Computed values

We ran r2SCAN meta-GGA on Zn4InScO7 (P63/mmc) (+3% biaxial strain in the (0001) plane) and found that its strain perpendicular to the (0001) plane is -2.424 %. We ran rev-vdW-DF2 on SnBi2Sb2Te7 (P3m1) (+1.6% biaxial strain in the (0001) plane) and found that its strain perpendicular to the (0001) plane is -1.785 %. We ran DFT (PBE) on Ga2AlSb3 (P3m1) (-1.6% biaxial strain in the (0001) plane) and found that its strain perpendicular to the (0001) plane is 0.608 %. When t-Se (under biaxial strain of +2% in the (0001) plane) is calculated with PBE+D3(BJ), the strain perpendicular to the (0001) plane is -1.015 %. We ran DFT (PBE) on PbSi2Ge3 (P3m1) (under biaxial strain of +1.5% in the (0001) plane) and found that its strain perpendicular to the (0001) plane is -0.866 %. When Mo2STe3 (P3m1) (-1% biaxial strain in the (0001) plane) is calculated with rev-vdW-DF2, the strain perpendicular to the (0001) plane is 0.482 %. We ran DFT (PBE) on ZnMgO2 (R3m) (under biaxial strain of -3% in the (0001) plane) and found that its strain perpendicular to the (0001) plane is 2.099 %. When Co3Ti3Ge2Si (P-6) (under biaxial strain of +1% in the (0001) plane) is calculated with DFT (PBEsol), the strain perpendicular to the (0001) plane is -1.014 %.